Computed values

When TiSOCl6 (P-1) is calculated with rev-vdW-DF2, the conduction-band effective mass is 2.66 m0.

When Mn3FeGe2F12 (C2, No. 5) (constrained to the Mn3FeSn2F12 lattice) is calculated with DFT-PBEsol, the magnetization M is 1.1 μ_B/atom.

We ran DFT-HSE06 on Mg2Sc6O (Fm-3m, No. 225) (-3% (110) biaxial strain) and found that its V/N is 20 Å3/atom.

When tetragonal spinel ZnV2O4 ((100) biaxial strain, ε∥ = +3%, ε⊥ = 0) is calculated with BEEF-vdW, the magnetization M is 0.0 μ_B/atom.

When Hg2ZnSb2 (P3m1, No. 156) (+1% (0001) biaxial strain) is calculated with DFT-PBEsol, the calculated energy band gap is 0.0 eV.

When Pb2SeS (P4/mmm, No. 123) (shear strain of +1.5% between the [001] and [110] directions) is calculated with OFR2, the energy relative to the unstrained structure is 0.345 meV/atom and the τ is 0.276 GPa.

We ran PET-OMAD-S (machine-learned potential) on Cs2ScI5 (P4/mmm, No. 123) and found that its V/N is 47 Å3/atom.

We ran PET-OMat-S (machine-learned potential) on LiAg2MoO3F3 (R3, No. 146) and found that its lowest q = 0 optical phonon frequency ν_opt (minus sign if imaginary) is 66.25 cm-1.